Formula	Symmetry	Functional	Im ε_inter at ħω = 3 eV	Im ε_inter at ħω = 5 eV
Fe2Ge	P-3m1	r2SCAN	10	8.4